HSE06 on r2SCAN+rVV10 geometries predicts that layered hexagonal (held flat) ZnS with Mg on 8.33% of the cation sites (stress-free, one quasi-random Zn44Mg4S48 cell) (remark: not checked against measurements) has an energy relative to the wurtzite phase of 311.9 meV per formula unit.

r2SCAN gives layered hexagonal (held flat) Al0.67Sc0.33N with Ca on 8.33% of the cation sites and Si on 8.33% of the cation sites (stress-free, one quasi-random Al24Sc16Si4Ca4N48 cell) (remark: not checked against measurements) an energy relative to the wurtzite phase of 121.2 meV per formula unit.